rev-vdW-DF2 gives the reaction Zr(N(CH3)2)3* → Zr(N(CH3)2)2* + N(CH3)2* on Si-terminated ZrSi2(021) (axes c < a < b) (remark: this method missed its lab check) an activation barrier from the adsorbed reactant of 0.19 eV.
DFT (r2SCAN) predicts that an oxygen monovacancy (V_O) in cubic Y2O3 (charge 0, atom: O with 4 Y at 2.25 to 2.34 Å, 4.6 Å from the defect) (remark: leaves out electrons in basins with no nucleus) has a Bader charge of O (ground state) of -1.46 e and a change in the Bader charge of O (from the perfect crystal) of 0.01 e.
rev-vdW-DF2 predicts that the surface reaction CH2NC_ads → CHNC_ads + H_ads on single-crystal Co(0001) (remark: this method missed its lab check) has an activation barrier from the adsorbed reactant of 0.45 eV.
RPBE//rev-vdW-DF2 gives the reaction TiCpCl2* + AlH(CH3)2Cl* → Ti(CH3)CpCl2* + AlH(CH3)Cl* on Al-terminated γ-TiAl(110) (remark: this method puts whole depositions too far uphill; may include the slab's own magnetism; a bond is so stretched that an adsorbate may be little more than its pieces) a reaction energy (each species adsorbed separately) of 0.65 eV.
PBEsol ΔSCF on r2SCAN+rVV10 geometries predicts that a surface Al atom (bonded to 5 O, and to O of the adsorbate; 2.0 Å below the adsorbate-free surface's top heavy atom) beside intact adsorbed BuOH on amorphous Al2O3 with 7.2 OH groups/nm² (adsorbed at an areal density of 0.90/nm²) (remark: one small patch, and a learned potential made the glass; the surface is metastable, as it has a lower form) has a core-level Al 2p3/2 binding-energy shift (relative to the substrate's own line) of 0.73 eV.
HSE06 on r2SCAN+rVV10 geometries gives charge-compensated Ba-doped tetragonal ZrO2 (P42/nmc) with Ba on 3.12% of cation sites and vacancies on 1.56% of O sites (ε_xx = ε_yy = -2% referred to the polar phase's (111) plane, this phase's own lowest-energy orientation, one SQS realization, Zr31BaO63) (remark: the same calculation in r2SCAN+rVV10 missed its lab check; the tetragonal cell is distorted, and is tetragonal only on average) an energy relative to the polar Pca21 film of -3.6 meV per formula unit.
transition-state theory on r2SCAN+rVV10 predicts that the reaction [C5H7O2]* + MoO2Cl2 → Cl* + [C5H7O2]MoO2Cl* at a full inhibitor layer of acetylacetone (enol) (bound by Hacac + OH* → C5H7O2* + H2O; 3.0 per nm²), less one molecule per cell, on hydroxylated m-ZrO2(-111) with 4.5 × 10¹⁴ bridging OH/cm² (A = 1.33 nm², P = 10 Pa) (remark: not checked against measurements; the product can fall back, so it assumes a further step that takes 1 s; the reference layer relaxed to a lower form; with estimated vibrations) has a log10 of the net rate per site in s⁻¹, ignoring competing reactions (250 °C) of -8.4, a log10 of the net rate per site in s⁻¹, ignoring competing reactions (400 °C) of -9.8 and a log10 of the net rate per site in s⁻¹, ignoring competing reactions (550 °C) of -10.7.
HSE06-D3//r2SCAN+rVV10 predicts that W(CO)6(ads) on freestanding ML-MoS2 (molecularly adsorbed at 0.72 per nm²) (remark: not checked against measurements) has an adsorption energy (negative if bound) of -0.60 eV.